Simulation summary

r²SCAN gives tetragonal AuCu2GeTe4 (No. 121) (+2% biaxial strain parallel to (001)) an electronic DOS in a window of about ±0.2 eV centered on the Fermi energy of 0.489 states/eV per atom, a strain energy of 3.689 meV atom⁻¹ and a ⟨σ_∥⟩ (tension positive) of 1.046 GPa.

rVV10 predicts that triclinic C26H10F2N4S2 (No. 2) has an electron effective mass of 1.30 m0.

rVV10 gives rhombohedral CB4Cl6O (No. 160) (+4.5% shear, axes [11-20] and [0001]) (remark: doubtful: two programs disagree under rVV10) an electron effective mass of 2.62 m0.

GGA-PBEsol gives triclinic Li4MnVP3O12 (No. 1) a magnetic moment per atom of 0.33 Bohr magnetons per atom.

Experiment gives unstrained Mn0.50Zn0.50 (alloy, β1, CsCl type, Pm-3m) an ordered moment of 3.4 μB (for Mn, canted, total Mn moment, neutron diffraction). r2SCAN-L gives tetragonal MnZn (No. 123) (in the MnAl lattice) an electronic DOS in a window of about ±0.2 eV centered on the Fermi energy of 0.656 states/eV per atom, an average electron speed at the Fermi level of 3.839 10⁵ m/s, a spin polarization near E_F of -50.01 % and a max. atomic spin moment m_s of 3.160 μB.

rMS-RPBEl predicts that monoclinic NaLiPb2S3 (No. 8) has an electron effective mass of 0.42 m0.

PET-OMat-S (machine-learned potential) predicts that rhombohedral NbRuNiSi3 (No. 160) has a bulk elastic modulus of 166 GPa.

PBEsol+DMFT predicts that monoclinic Co6PtNi (No. 12) has a max. long-lived d moment (PM state) of 0.906 μB, a maximum instantaneous local moment of a d shell of 1.657 μB and a QP mass enhancement of 2.360.